DFT results

Q: What does r2SCAN give for the Y-Pt-Ga compound Y₂PtGa₈ (#123)?
A: The hyperbolic spectral bandwidth Δ(ħω) is 0.00 eV and the mean ε2 over 800–2500 nm (interband only, no Drude term) is 42.

Q: What does r2SCAN+rVV10 give for CsLaHgTe3 (Cmcm)?
A: The energy separation ΔE to the next valence band is 0.07 eV.

Q: What does r2SCAN+rVV10 give for C₈H₄Cl₂S₈ (#12)?
A: The N_2p(EF) of C in states/(eV·C atom) is 0.063, the N_1s(EF) of H in states/(eV·H atom) is 0.008, the N_3p(EF) of S in states/(eV·S atom) is 0.12 and the N_3p(EF) of Cl in states/(eV·Cl atom) is 0.049.

Q: What does r2SCAN+rVV10 shifted to the HSE06 gap give for Na2C6O6S2Cl4·2H2O (P21/c)?
A: The long-wavelength index of refraction is 1.77, the electronic dielectric constant is 3.13, the refractive index at 589 nm is 1.81, the long-wavelength birefringence is 0.090, the Δn at 589 nm is 0.106 and the Abbe number Vd is 23.

Task: estimate the r2SCAN result for Ba4CaF10 (I4/m).
Answer: occupation n_5p per Ba atom 5.9, mean energy of the filled barium 5p states measured from the valence band edge -8.13 eV, occupation n_2p per F atom 5.8 and mean energy of the filled fluorine 2p states measured from the valence band edge -0.74 eV

Q: What does r2SCAN+U give for the cerium zirconium oxide Ce₂Zr₂O₇ (#227)?
A: The spontaneous magnetization is 0.15 T.

Task: estimate the r2SCAN+U result for Li2SrPuBr8 (P-1).
Answer: m(Pu) 4.04 μB

Q: What does r2SCAN give for IrAuSb4 (P21/c)?
A: The real part of the dielectric constant at a wavelength of 633 nm is 8.1 and the ε2 at 633 nm is 35.

Task: estimate the r2SCAN with spin–orbit coupling result for RbAl₃P₆O₂₀ (#20).
Answer: SOC-corrected r2SCAN band gap 6.38 eV

Task: estimate the r2SCAN result for the gadolinium iron silicide GdFeSi (#129).
Answer: G 51.8 GPa, Young's modulus (Y) 129 GPa, negative ratio of transverse to axial strain 0.24, density 7.23 g/cc, bulk modulus 83.3 GPa and universal elastic anisotropy index 1.1

Q: What does r2SCAN shifted to the HSE06 gap give for the rubidium thulium niobium oxide Rb₃TmNb₂O₈ (#164) (remark: 4f levels left out)?
A: The direct-transition absorption onset at α = 1 × 10⁴ cm⁻¹ is 6.09 eV, the calculated absorption edge offset above Eg is 0.11 eV, the direct-transition absorption onset at α = 10 × 10⁴ cm⁻¹ is 6.52 eV, the direct absorption coefficient at 589 nm is 0.00 per μm and the theoretical maximum power conversion efficiency of a 0.5 μm thick solar cell from direct absorption is 0.0 %.

Task: estimate the r2SCAN result for LaCoSb2 (P4/nmm).
Answer: N_5d(EF) of La in states/(eV·La atom) 0.30, N_4f(EF) of La in states/(eV·La atom) 0.096, N_3d(EF) of Co in states/(eV·Co atom) 0.58, N_5s(EF) of Sb in states/(eV·Sb atom) 0.025 and N_5p(EF) of Sb in states/(eV·Sb atom) 0.27